| Compound | Symmetry | Functional | Result |
|---|---|---|---|
| Ag3TeS | P-1, #2 | DFT (r2SCAN) | S 3p PDOS per atom integrated over occupied states 4.9; occupied S 3p band center relative to the Fermi level -2.76 eV |
| BaTi3Nb4O17 | Cmcm, #63 | DFT (r2SCAN) | conduction-band effective mass along b 0.95 m_e; effective electron mass in the a direction 2.1 m_e; electron effective mass along c 46 m_e |
| Ca2SnTe3 | P-3m1, #164 | r²SCAN+rVV10 | bulk modulus K 43 GPa |
| CsCuHfTeSe2 | P21/m, #11 | r²SCAN+rVV10 | mean atomic volume 28.2 Å³ per atom |
| Mg5Au4Bi | P4/mmm | DFT (r2SCAN) | width of the hyperbolic region 0.00 eV; absorptive part ε2 of the interband dielectric function averaged from 800 to 2500 nm 49 |
| In2SnBr2Cl2 | C2/m | r²SCAN+rVV10 | Br 4p PDOS per atom integrated over occupied states 5.3; barycentre of the filled part of the Br 4p band referenced to the valence band edge Ev -2.71 eV; Cl 3p PDOS per atom integrated over occupied states 5.4; barycentre of the filled part of the Cl 3p band referenced to the valence band edge Ev -3.25 eV |
| beta-selenious anhydride | Pmc21, #26 | r²SCAN + spin-orbit coupling | spin splitting ΔEVB 0.00 meV; SOC-induced conduction-band spin splitting 29 meV |
| praseodymium tetraboride | P4/mbm, #127 | DFT (r2SCAN) | Pr 5d PDOS per atom integrated over occupied states 2.0; occupied Pr 5d band center relative to the Fermi level -3.77 eV; B 2p PDOS per atom integrated over occupied states 2.4; occupied B 2p band center relative to the Fermi level -4.84 eV |